DFT results

INT1 for F⁻-mediated Si–Ge bond cleavage in Si(GeH$_{3}$)(OH)$_{2}$–GeH$_{3}$ (SiGe cluster model) in water, 2 further explicit waters, etchant at 1 mol/L, associative path; at this point: adduct; ωB97M-V/SMD//B3LYP-D4; Si(central)–Ge(leaving) Wiberg index 0.84; IAO charge on the central Si atom 1.32 e; leaving Ge atom charge (IAO) 0.11 e; WBI of the newly formed Si–F bond 0.43
intermediate 1 in the scission of the Si-Ge bond of SiGe (cluster model SiF$_{3}$-Ge(GeH$_{3}$)$_{3}$) by the HF$_{2}$⁻ anion in an aqueous medium, 3 further explicit waters, etchant at 1 mol/L, associative path; at this point: adduct; ωB97M-V/SMD//B3LYP-D4; Si(central)–Ge(leaving) Wiberg index 0.85; IAO charge on the central Si atom 1.74 e; leaving Ge atom charge (IAO) -0.24 e
transition state 2 in the aqueous-phase scission of the Si-Ge bond of Si(OH)$_{3}$-GeH$_{3}$, a cluster model of SiGe, by the OH⁻ anion accompanied by N(CH$_{3}$)$_{4}$⁺, 3 further explicit waters, etchant at 1 mol/L, its parts already together, associative path; at this point: Si-Ge breaks; ωB97M-V/SMD//B3LYP-D4; Si(central)–Ge(leaving) Wiberg index 0.39; IAO charge on the central Si atom 1.79 e; leaving Ge atom charge (IAO) -0.26 e
first transition state in the aqueous oxidation of the Si-Ge bond of Si(GeH$_{3}$)(OH)$_{2}$-GeH$_{3}$ (a cluster model of SiGe) by HO$_{2}$⁻, 6 further explicit waters, etchant at 1 mol/L, multistep oxidation; at this point: Si-O forms; ωB97M-V/SMD//B3LYP-D4; Si(central)–Ge(leaving) Wiberg index 0.89; IAO charge on the central Si atom 1.16 e; leaving Ge atom charge (IAO) 0.16 e; Wiberg bond order of the Si–O bond being formed 0.22